Computed values

The (332) facet of titanium nitride (TiN) (Fm-3m) (unreconstructed, vicinal to Ti-ended (111), second lowest-energy edge termination in PBEsol at midway chemical potentials, whose least coordinated atom is Ti with 2 neighbours, with 0.33 fewer N atoms per period than the crystal and its terraces would have) was studied in RPBE on rescaled PBEsol geometries (remark: not checked against measurements), where its specific surface energy (chemical potentials midway between the pure elements' limits) equals 3.34 J/m².
Within PBEsol on HSE06 geometries, a Sc-on-Hf substitution neighboring a Mg-on-Hf substitution in ferroelectric orthorhombic hafnium oxide (charge 0, spin 1/2, about C1 symmetry, nucleus: O with 3 Hf at 2.05 to 2.26 Å, 2.48 Å from the atom with the most spin) (remark: a lower, rearranged state exists; the electron may be partly the host's own) is found to have an isotropic part of the ¹⁷O hyperfine tensor of -15.9 MHz, a ¹⁷O dipolar hyperfine coupling T (A∥ = a_iso + 2T) of -28.8 MHz and a N↑ − N↓ in the atom's Voronoi cell of 0.184 electrons.